Calculated properties

r2SCAN+rVV10 run on bilayer CuC₃NH₄I finished: separation work = 0.223 J m⁻², interfacial shear stiffness = 15.3 GPa/nm, van der Waals gap (nucleus to nucleus) = 1.54 Å
r2SCAN+rVV10 run on AgAlO₂(101̄0) (P6₃/mmc) grown on AlGaAs₂(100) (P4̄m2) [zincblende (110)] finished: interface separation energy = 0.953 J m⁻², shortest nearest-neighbor distance across the interface = 1.83 Å, interface dipole Δ = -0.845 eV